Calculated properties

Compound & Space group & Case & Theory & Mean nearest-neighbor separation [Å] & Height difference Δz between the highest and lowest atoms [Å] & Average layer-to-layer distance [Å] \\
\hline
CoCl3 & P-31m & 2D sheet, 3 ML & r2SCAN+rVV10 & 2.238 & 14.03 & 5.748 \\